underdense amorphous InGaZnO4 of density 4.75 g/cm³, In atom (bonded to 5 O; 2.95 Å from the defect) at interstitial H (charge +1; as a hydroxyl; nearest metals Ga at 2.5 Å, In at 2.8 Å, In at 2.9 Å, In at 3.0 Å and In at 3.0 Å) | LAK on r2SCAN geometries (remark: such values missed their lab check, which had only other elements; a learned potential made the glass; includes a lasting rearrangement of the glass) | quadrupole coupling C_Q of ¹¹⁵In 78 MHz